{"formula": "Y2Pd2Zn3", "sg": "#12", "xc": "r2SCAN meta-GGA", "shear modulus [GPa]": 33.8, "Young's modulus [GPa]": 90.6, "Poisson ratio": 0.34, "density [g/cm³]": 7.43, "hydrostatic bulk modulus [GPa]": 93.4, "universal anisotropy index": 1.2}
{"formula": "YCuO3", "sg": "#62", "xc": "r2SCAN meta-GGA", "shear modulus [GPa]": 66.5, "Young's modulus [GPa]": 172, "Poisson ratio": 0.29, "density [g/cm³]": 5.92, "hydrostatic bulk modulus [GPa]": 129, "universal anisotropy index": 0.73}
{"formula": "LuTiO3 perovskite", "xc": "r2SCAN+U", "shear modulus [GPa]": 75.0, "Young's modulus [GPa]": 199, "Poisson ratio": 0.33, "density [g/cm³]": 7.97, "hydrostatic bulk modulus [GPa]": 184, "universal anisotropy index": 0.30}
{"formula": "C15H12S4", "sg": "#18", "xc": "r2SCAN+rVV10", "shear modulus [GPa]": 4.8, "Young's modulus [GPa]": 12.8, "Poisson ratio": 0.32, "density [g/cm³]": 1.57, "hydrostatic bulk modulus [GPa]": 11.7, "universal anisotropy index": 1.3}